First-principles data

amorphous SiO2 with 4.1 OH per nm², reaction O-H* + HfCp(OMe)3 → O-Hf(C5H5)(OMe)2* + MeOH (HfCp(OMe)3 = (cyclopentadienyl)trimethoxohafnium) at a full inhibitor layer of bis(dimethylamino)dimethylsilane (bound by SiMe2(NMe2)2 + H* → SiC4H12N* + C2H7N; 2.1 per nm²), 1.45 nm² cell, gas at 10 Pa / transition-state theory on optB88-vdW//r2SCAN+rVV10 (remark: not checked against measurements; one patch of a glass that a learned potential made; the slab has a lower form; with estimated vibrations) / kB T² d ln k/dT for the reaction from the adsorbed state at 250 °C 0.68 eV / log10 k_fwd (k_fwd in s⁻¹, adsorbed reactant) at 250 °C 1.7 / log10 of the rate constant of the reverse reaction in s⁻¹ at 250 °C 7.2 / log10 of the reactive uptake coefficient at 250 °C -7.6